DFT results

Formula	Case	Theory	Remark	Mean H-La ICOHP (added H bonded to 1 La and 1 O) [eV]	Mean H-La bond order ICOBI (added H bonded to 1 La and 1 O)	Mean H-O ICOHP (added H bonded to 1 La and 1 O) [eV]	Mean H-O bond order ICOBI (added H bonded to 1 La and 1 O)
restructured, hydroxylated h-La2O3(0001) surface bearing OH, after uptake of 3.3 HF molecules per nm²	1.20 nm² slab cell	r2SCAN+rVV10	a rebuilt layer, which a real surface needn't reach; from a provisional projection	-0.25	0.02	-9.31	0.70